DFT results

Task: estimate the HISS+SOC result for the (010) surface of Ga4P3Sb (space group Cm) (7.9 Å film).
Answer: ionization potential 5.8 eV